Computed values

Task: estimate the r2SCAN+rVV10 result for the reaction C2H3O2* + H* → AcOH at a full inhibitor layer of acetic acid (bound by AcOH + OH* → C2H3O2* + H2O; 3.4 per nm²) on model native oxide of W: a-WO3, 4.1 OH nm⁻² (slab cell with a surface area of 1.46 nm²) (remark: one patch of a glass that a learned potential made).
Answer: H–O separation at the saddle point for the bond that forms 1.17 angstrom, d_TS(O–H) of the bond cleaved in the reaction 1.26 angstrom, d_TS(O–W) of the bond cleaved in the reaction 1.99 angstrom, lower bound on the imaginary frequency of the transition state 780 cm-1 and zero-point energy change from the reactant state to the transition state -0.06 eV

Q: What does r2SCAN on r2SCAN+rVV10 geometries give for an O atom (bonded to Mo, and to Ga of the surface) of intact adsorbed MoO2Cl2 on bare a-InGaZnO4 (surface concentration Γ = 0.86 nm⁻²) (remark: one small patch, and a learned potential made the glass; partly dissociated, with a bond stretched by over 18%; at best metastable, as a reacted form is lower)?
A: The Bader charge on O in the ground state is -0.86 e.

Q: What does r2SCAN ΔSCF on HSE06 geometries give for a Ga atom (bonded to 4 N at 1.89 to 2.20 Å; 2.0 Å from the defect's centre; 3.2 Å into the GaN from the interface at the N face (000-1) of GaN) at interstitial H (charge +1; 5.2 Å into the GaN from the interface at the N face (000-1) of GaN) in a stack of SiO2/GaN structure with polar interfaces (remark: atoms' shifts narrowly missed their lab check; one small model of the interface)?
A: The Ga 2p CLS vs. the same atom with the defect absent is 0.99 eV.

Task: estimate the GGA-PBEsol result for Cu/Cu(111), single adatom at a B-type step.
Answer: step-foot site energy referenced to the terrace -0.697 eV

Q: What does r²SCAN give for an O atom (neighbours Ga at 1.93 Å (which has 4 O), In at 2.08 Å (5 O), In at 2.22 Å (6 O), In at 2.32 Å (6 O); 2.05 Å from the defect) at an O vacancy (charge +2; the missing O was bonded to 4 In; nearest metals In at 2.1 Å, In at 2.2 Å, In at 2.5 Å, In at 2.7 Å and Ga at 3.7 Å) in amorphous In-Ga oxide (In:Ga = 1:1) (remark: not checked against measurements; a learned potential made the glass; without the cell's charged background, about 0.2 eV higher per unit of positive charge; with the core hole its sign may differ)?
A: The initial-state chemical shift of the O 1s binding energy from its mean in the defect-free film is 0.65 eV and the initial-state contribution to the O 1s binding energy shift, referenced to the same atom with no defect present is 0.68 eV.

Task: estimate the LAK on r2SCAN geometries result for an O atom (bonded to 2 In and 1 Zn; to 2 In and 2 Zn without the defect; 2.73 Å from the defect) at an O vacancy holding one H (charge -1; as H on metal; the missing O was bonded to 2 In and 2 Zn; nearest metals In at 1.6 Å, In at 1.9 Å, In at 2.5 Å, Zn at 2.5 Å and Zn at 2.8 Å) in amorphous In-Ga-Zn-O (In:Ga:Zn = 5:1:6) (remark: such values missed their lab check; a learned potential made the glass; it may ionize in a larger cell; metals trap two of the electrons, and in HSE06 such forms are almost never as stable as charge +1; includes a lasting rearrangement of the glass).
Answer: C_Q(¹⁷O) 2.36 MHz

Task: estimate the ωB97M-V/SMD//B3LYP-D4 result for the aqueous cleavage of the Hf-O bond of Hf(OH)3-OTi(OH)3 (a cluster model of doped or mixed HfO2) by HF with H3O⁺ (via initial addition of the incoming ligand to the metal, 1 M etchant as a preformed complex, 3 added explicit waters) (remark: this method missed its lab check; includes the metal's uptake of water; the metal may hold too few waters; forms with a further bridge, which can be much lower, were left out).
Answer: electronic energy of the reactant complex relative to the isolated reactants -176.1 kJ/mol, electronic energy of the first transition state (Hf-F bond formation) relative to the separated reactants -152.9 kJ/mol, ΔE_elec of Int1 (incoming non-aqua ligand coordinated to the metal, bond not yet cleaved) relative to infinitely separated reactants -226.7 kJ/mol, electronic energy of TS2 (2 H transfers) relative to the separated reactants -170.3 kJ/mol, electronic energy of the second reaction intermediate referenced to the free reactants (before bond cleavage, metal bearing a new non-water ligand) -193.1 kJ/mol and electronic energy of the post-reactive complex measured from the reactants at infinite separation -184.7 kJ/mol

Task: estimate the unimolecular rate theory on ωB97M(2)//PBE0-D3(BJ) result for gaseous SiI(CH3)3 (N2 bath gas at 100 Pa, reactant at 10 Pa) (remark: the same calculation in ωB97M-V missed its lab check on main-group rates; faster routes may be missing).
Answer: log10(total rate constant/s⁻¹) for single-step unimolecular thermal decomposition at 100 °C -27.6, log10(total rate constant/s⁻¹) for single-step unimolecular thermal decomposition at 200 °C -18.9, log10(total rate constant/s⁻¹) for single-step unimolecular thermal decomposition at 300 °C -13.2, log10(total rate constant/s⁻¹) for single-step unimolecular thermal decomposition at 400 °C -9.1 and temperature giving a total first-order rate constant of 0.01 s⁻¹ for one-step unimolecular decomposition 670 °C

Q: What does scalar-relativistic r2SCAN give for the sulfur–yttrium neutral-atom pair in isolation (state: lowest found, energy reference: free atoms) (remark: not checked against measurements)?
A: The E_int at R = 0.5 Å is 1202.7 eV, the E_int at R = 0.6 Å is 683.3 eV, the E_int at R = 0.7 Å is 424.9 eV, the E_int at R = 0.8 Å is 277.7 eV, the E_int at R = 0.9 Å is 183.4 eV and the E_int at R = 1 Å is 119.6 eV.

Q: What does r2SCAN+rVV10 give for the reaction [C4H7O]* + Mo(CO)6 → [C4H7O]Mo(CO)5* + CO at a full inhibitor layer of butanal (bound by butanal → C4H7O* + ½ H2; 4.0 per nm²) on bare W(110) (1.48 nm² cell) (remark: not checked against measurements)?
A: The ΔE, separated reactants → adsorbed products is 1.35 eV.

Q: What does r²SCAN give for polar o-Hf0.5Zr0.5O2 with 3.12% of the cations replaced by Ba and 1.56% of the O sites left vacant as compensation ((111) film, -2% epitaxial strain, one Zr16Hf15BaO63 SQS supercell) (remark: not checked against measurements)?
A: The mean strain-clamped static permittivity, electronic plus ionic is 22.9, the ε_zz^S (static, z along the film normal) is 24.5, the mean electronic dielectric constant is 4.87, the static dielectric constant along the long a axis at fixed strain is 20.0, the b-axis static k value at fixed strain is 23.6 and the static dielectric constant parallel to the polarization axis c at constant strain is 25.2.

Q: What does r²SCAN give for GaN (wurtzite), Ca content 8.33% and Zr content 8.33% of cation sites (σ = 0, single SQS configuration, Ga40Ca4Zr4N48) (remark: not checked against measurements)?
A: The longitudinal wave velocity along the c axis at constant electric displacement is 7.32 km/s.